* H_S in free-standing monolayer 1T-ZrS2: hybrid DFT (HSE06) (remark: depends on the cell's size; a lower bound, as the guest's own compounds aren't counted; not checked against measurements) E^f(q = 0) at the Zr-rich limit, H chemical potential set by gaseous H2 -0.05 eV, E^f(q = 0) at the S-rich limit, H chemical potential set by gaseous H2 2.59 eV
* self-trapped-hole peroxide center with net charge +2 in amorphous In-Zn mixed oxide ([In]:[Zn] = 1:1), charge +2, as a peroxide ion, with O bonded to Zn at 1.94 Å, In at 2.15 Å, and O bonded to Zn at 2.07 Å, Zn at 2.10 Å, In at 2.22 Å: DFT (r2SCAN) (remark: a learned potential made the glass; the holes would rather be in the valence band) distance between the two bonded oxygen atoms 1.482 Å, highest local vibrational mode frequency of the defect (harmonic, frozen host) 855 1/cm, average net Bader charge on that O -0.70 e
* amorphous InGaZnO4, In atom (with a share of the trapped electrons; neighbours O at 2.10, 2.21, 2.34 and 2.41 Å; nearest metal In at 2.98 Å; 2.09 Å from the defect) at an O vacancy holding one H (charge -1; as H on metal; the missing O was bonded to 2 Ga and 1 Zn; nearest metals In at 2.0 Å, In at 2.1 Å, In at 2.4 Å, Ga at 2.8 Å and Ga at 3.5 Å): LAK on r2SCAN geometries (remark: such values missed their lab check, which had only other elements; a learned potential made the glass; it may ionize in a larger cell; metals trap two of the electrons, and in HSE06 such forms are almost never as stable as charge +1; the sign means little, as η is near 1) ¹¹⁵In C_Q 396 MHz, electric-field-gradient (EFG) asymmetry η 0.98
* the gas-phase reaction Ti(NMe2)4(NH2Me) → Ti(NMe2)4 + MeNH2: PBE0-D3(BJ) (remark: not checked against measurements) bond dissociation enthalpy (BDE) at 298 K 20.0 kJ mol⁻¹, reaction entropy at a temperature of 298 K and a pressure of 1 bar 171 J/(mol K)
* HNMe2 adsorbed on fluorinated monoclinic HfO2(001), with 7.6 bridging F per nm², molecularly adsorbed at 0.95 per nm²: RPBE-D3//r2SCAN+rVV10 (remark: not checked against measurements; one of several forms of this termination; the surface is metastable, as it has a lower form) adsorption energy (negative if bound) -1.52 eV
* TiF adsorbed on Si/Ti-terminated Ti5Si3(0001): RPBE//rev-vdW-DF2 (remark: the same calculation in rev-vdW-DF2 missed its lab check; its magnetic state may differ from rev-vdW-DF2's) formation energy relative to Ti(s), HF(g) and H2(g) -2.01 eV
* Ge–H bond-breaking reaction of Ge(SiH3)3–H, a cluster model for SiGe, with HF2⁻(aq), 3 additional explicit water molecules, 1 M etchant, direct pathway without adduct formation: ωB97M-V/C-PCM//B3LYP-D4 (remark: this method missed its lab check; ωB97M-V's barriers for Ge and SiGe are far above those from measured etch rates) ΔG‡ at 25 °C (maximum rise in G from the reactants or any prior minimum) 144.9 kJ mol⁻¹, decadic logarithm of the Eyring–Polanyi rate per bond in s⁻¹ at 25 °C with etchant at 1 mol dm⁻³ -12.6
* clean (0001) surface of ruthenium, tetraisopropoxohafnium adsorbed on a full inhibitor layer of (dimethylamino)trimethylsilane (bound by SiMe3(NMe2) → SiC5H14N* + ½ H2; 1.9 per nm²), less one molecule per cell,, supercell area of 1.57 nm²: rev-vdW-DF2//r2SCAN+rVV10 (remark: not checked against measurements) molecular adsorption energy, E(surface + molecule) − E(surface) − E(molecule) -1.57 eV
* amorphous indium zinc oxide (In:Zn = 1:3 in atomic ratio) with interstitial hydrogen, S6 (153-atom structural model): hybrid DFT (HSE06) (remark: a learned potential made the glass; the activation energy is too high, to judge by measurements) long-range diffusion barrier relative to the most stable site, q = +1 1.56 eV
* gas-phase dissociative ionization e⁻ + SnCl2(NHMe2) → SnCl2⁺ + HNMe2 + 2 e⁻: B2GP-PLYP-D3(BJ)//ωB97X-D3(BJ) (remark: not checked against measurements) thermochemical onset at 0 K 11.17 eV
* I-covered Cu(110) at a coverage of 11.2 I atoms/nm², starting from the clean surface, cell area 0.72 nm²: r2SCAN+rVV10 (remark: a rebuilt layer, which a real surface needn't reach) mean net atomic charge (Bader) of added I with 3 Cu neighbors -0.27 e, average I–Cu distance for added I with 3 bonded Cu neighbours 2.649 Å
* gas-phase dissociative electron attachment e⁻ + BCl2(OiPr) → BCl(OiPr)⁻ (as loosely held pieces) + Cl: ωB97M-V//ωB97X-D3(BJ) (remark: not checked against measurements) thermochemical onset at 0 K 3.92 eV
* O⁻ production by DEA to gas-phase PO(OH)2 with P(OH)2 as the neutral fragment: CCSD(T)//ωB97X-D3(BJ) (remark: not checked against measurements) thermochemical onset at 0 K 3.99 eV
* 3C-carborundum, Y substitutional on C (YC), defect charge +3, Y in a relaxed off-site position, scattering by free carriers excluded, 1e20 defects per cm³: HSE06 (partly with r2SCAN force constants) + T-matrix and Boltzmann transport (remark: the same calculation in r2SCAN missed its lab check on dopants that give free carriers; the defect's scattering is probably a little low; may not be converged in the phonon mesh; from a small supercell, whose images affect the defect strongly) lattice thermal conductivity at 300 K with defect scattering from force-constant changes only 186 W/(m·K)
* reaction MgCl(OH)(g) + e⁻ → Mg(OH)⁺(g) + Cl(g) + 2e⁻: CCSD(T)//ωB97X-D3(BJ) (remark: not checked against measurements) thermochemical onset at 0 K 12.19 eV
* reaction W(CH3NCH2)(N(CH3)2)* → W(N(CH3)2)* + CH3NCH2* on W(110): harmonic transition-state theory on rev-vdW-DF2 (remark: this method missed its lab check on barriers) base-10 logarithm of the forward reaction rate constant in s⁻¹ at 200 °C 1.0, base-10 logarithm of the forward reaction rate constant in s⁻¹ at 300 °C 3.1, base-10 logarithm of the forward reaction rate constant in s⁻¹ at 400 °C 4.7, log10(k_rev/s⁻¹) at 300 °C, per site at unit coverages 8.1